DFT results

GGA-PBEsol predicts that CdCrSe2 (space group R3m, #160) (+1% strain applied along the [11-20] axis) has a lattice constant a of 4.148 Å, a lattice parameter c of 20.50 Å, a ρ of 5.218 g/cm3, a mean NN distance of 2.517 Å, a distance from cadmium to the closest atom in its first coordination shell of 2.614 Å and a longest center-to-vertex distance in the Cd coordination polyhedron of 2.643 Å.